Calculated properties

HSE06 predicts that CdSnP₂ chalcopyrite (+2.25% shear strain between [001] and [100]) (remark: without LO-TO splitting) has a maximum zone-center phonon frequency (no LO-TO splitting) of 353 cm⁻¹.
PBEsol gives BaSrCaFeO5 in Imm2 (at 4 GPa) a maximum first-shell bond length around barium of 2.856 angstrom and a relative volume change of -3.067 %.
MACE-MPA-0 (machine-learned potential) gives chalcostibite CuSbS₂ (-0.8% uniaxial strain along [010]) a lowest q = 0 optical phonon frequency ν_opt (minus sign if imaginary) of 31.30 cm⁻¹.
PBEsol predicts that CaHg₃F₈ in Pm-3m, cubic has a mean atomic volume of 14.0 Å³ per atom.